Calculations on antimony replacing tellurium (Sb$_{\mathrm{Te}}$) (site 1 of 2) in Cu$_2$HgSiSTe$_3$ (Cm) (1 in every 12 substituted) with PBEsol yield a theoretical energy of the lowest unoccupied state relative to the highest occupied state of 0.000 eV. Calculations on phosphorus replacing oxygen (P$_{\mathrm{O}}$) in AsOF (P2$_1$/c) (dopant: P, 12.5%) with DD-r2SCANH yield a theoretical energy of the lowest unoccupied state relative to the highest occupied state of 3.999 eV, a total spin moment per cell of 1 μ_B and a largest single-site spin moment (m$_{max}$) of 0.395 μ_B.